(101)-oriented Hf2Cu2Ga surface (space group #127), 13.2 Å film by GGA-PBEsol => DOS near EF (about ±0.2 eV) 0.699 states/eV per atom
Sc3As2S, (010) slab, about 8 Å thick, with Al for the outermost Sc by GGA-PBEsol => DOS near EF (about ±0.2 eV) 0.190 states/eV per atom
(100)-oriented IrNi3B2 surface (space group #12), 11.3 Å film by HSE => DOS near EF (about ±0.2 eV) 0.318 states/eV per atom
La3Pt4Ge2 (space group #12) by GGA-PBEsol => DOS near EF (about ±0.2 eV) 0.668 states/eV per atom, isotropic shear modulus μ (Hill approximation) 25.51 GPa, modulus of elasticity (Hill average) 70.77 GPa, ν (Hill average) 0.387, longitudinal sound speed in the polycrystalline material 3.511 km s⁻¹, shear sound speed (polycrystalline) 1.508 km s⁻¹
(0001)-oriented Co3Pd surface (space group #194), 8.2 Å film by r²SCAN => DOS near EF (about ±0.2 eV) 0.696 states/eV per atom, maximum site-projected spin moment 2.073 Bohr magnetons
CaAuZn2 (space group #63) by LDA => DOS near EF (about ±0.2 eV) 0.552 states/eV per atom
(100)-oriented SrCuGe surface (space group #109), 8.6 Å film by SG4 => DOS near EF (about ±0.2 eV) 0.565 states/eV per atom
(10-10)-oriented Y6MoSb2 surface (space group #189), 14.0 Å film by r²SCAN => DOS near EF (about ±0.2 eV) 0.723 states/eV per atom
(100)-oriented CrCuAl surface (space group #129), 8.8 Å film by HSE12s => DOS near EF (about ±0.2 eV) 0.361 states/eV per atom
(110)-oriented Cr3CN surface (space group #63), 7.9 Å film by HISS => DOS near EF (about ±0.2 eV) 0.338 states/eV per atom
ZrPt2Si2 (space group #129) by r²SCAN+SOC => DOS near EF (about ±0.2 eV) 0.398 states/eV per atom
YZr2Zn (space group #99) by BEEF-vdW => DOS near EF (about ±0.2 eV) 1.139 states/eV per atom, Fermi-surface average of vF 2.130 10⁵ m/s